Computed values

Q: What does r2SCAN+rVV10 give for the etch step (*Si)2SiF2 + HF(g) → (*Si)SiF3 + *SiH (HF breaking the Si-Si back bond; once the site has reacted with 1 F2) on Si(100)-(2×1) surface with every surface dimer terminated by one F per atom (1.18 nm² cell)?
A: The length of the Si–F bond formed in the reaction, in the product geometry is 1.59 Å and the length of the Si–H bond formed in the reaction, in the product geometry is 1.49 Å.